Calculated properties

According to r2SCAN+D3(BJ)-ATM, CuCs₅As₂ (R3̄m) has a hole effective mass (harmonic mean over directions) of 0.858 mₑ and a highest phonon frequency at q = 0 for the cell used in the calculation of 262.9 cm-1.
At the r2SCAN level, ordered Al₀.₂₅In₀.₂₅Ga₀.₅Sb₀.₇₅As₀.₂₅ (Cm) shows a hole effective mass (harmonic mean over directions) of 0.092 mₑ.
At the WC level, MgZn2S2Se (I-4m2) shows a hole effective mass (harmonic mean over directions) of 0.401 mₑ.
At the GLLB-SC level, ordered MgTe₀.₂₅Se₀.₇₅ (P4̄3m) shows a hole effective mass (harmonic mean over directions) of 0.586 mₑ.
According to PBEsol, BiNbLi₂O₆ (R3̄) has a hole effective mass (harmonic mean over directions) of 1.974 mₑ, a VRH shear modulus G of 77.54 GPa, a Young's modulus (Voigt–Reuss–Hill average) of 193.4 GPa, a second-order elastic constant C11 of 228.1 GPa and a second-order elastic constant C12 of 56.06 GPa.
According to mBEEF, B₂Al₄P₃As₃ (P3m1) has a hole effective mass (harmonic mean over directions) of 0.372 mₑ.
At the LDA level, PtSeBr2 (P21/m) shows a hole effective mass (harmonic mean over directions) of 1.181 mₑ.
At the r2SCAN+D3(BJ)-ATM level, Zn₅CaO₆ (C222) shows a hole effective mass (harmonic mean over directions) of 1.036 mₑ.